crystal, symmetry, system, method, "Q_Bader(Mg), lowest-energy state [e]", magnetic moment of Mg in the lowest-energy state [Bohr magnetons], ΔV_rel (ground state) [Å³], minimum Mg-N distance in the ground state [Å], minimum Mg-Mo distance in the ground state [Å]
MoN, No. 62, "Mg_i migration, lattice constants b < c < a", r2SCAN meta-GGA, 1.61, 0, 15.5, 1.87, 2.29